DFT results

According to DFT-PBEsol, Ba2ZrTaO6 [Fm-3m] has a bulk modulus of 177 GPa.

At the PET-MAD-S 1.6 (machine-learned potential) level, Ta2VSi6 [C222] shows a bulk modulus of 169 GPa.

According to EAM (force field), NiAgCu2 [I-4m2] has a bulk modulus of 112 GPa.

At the MACE-MPA-0 (machine-learned potential) level, ScBS2O [Cc] shows a bulk modulus of 93 GPa.

According to SevenNet-0 (machine-learned potential), Si2N2O [Cmc21] has a bulk modulus of 138 GPa.

According to DFT-PBEsol, Ge2SnN4 [Pm] has a bulk modulus of 117 GPa.

At the GFN1-xTB (tight binding) level, CuAgBr2 [P-4m2] shows a bulk modulus of 44 GPa.

According to PET-OMat-S (machine-learned potential), chalcopyrite silver gallium ditelluride has a bulk modulus of 40 GPa. When it is measured, the bulk modulus is 35.7 GPa (chalcopyrite).

At the PET-OMat-S (machine-learned potential) level, Au4AsP5 [Cm] shows a bulk modulus of 80 GPa.

At the DFT-PBE level, Zn2ZrTiO6 [C2/m] shows a bulk modulus of 131 GPa.

At the DFT-PBEsol level, Al6AsP2Sb3 [P31m] shows a bulk modulus of 64 GPa.

According to MACE-MPA-0 (machine-learned potential), Ni6AuCu2Sn3 [P-3m1] has a bulk modulus of 153 GPa.